According to DFT (LDA), Ir6Zn3Al2Ga (space group Cmmm) (remark: doubtful: it includes the strain energy of another functional's geometry) has an alloy formation enthalpy from the P4/mmm parent compounds Ir2ZnAl and Ir2ZnGa of -0.190 meV atom⁻¹.